* Co3O5F (space group Pmn2_1, #31): r2SCAN+U elastic constant (C44) 180 GPa, elastic constant (C55) 104 GPa, elastic constant (C66) 118 GPa
* Al4InAgTe8 (space group C2, #5): r2SCAN+rVV10 elastic constant (C44) 26.1 GPa, elastic constant (C55) 13.2 GPa, elastic constant (C66) 26.5 GPa, elastic constant (C15) 0.6 GPa, elastic constant (C25) 0.1 GPa, elastic constant (C35) -0.5 GPa
* Ga2Ba3As4 (space group C2/c, #15): r2SCAN+rVV10 elastic constant (C46) -1.4 GPa
* Hf6FeGa2 (space group P-62m): r²SCAN elastic constant (C11) 193 GPa, elastic constant (C12) 96.5 GPa, elastic constant (C13) 85.8 GPa, elastic constant (C33) 158 GPa, elastic constant (C44) 80.2 GPa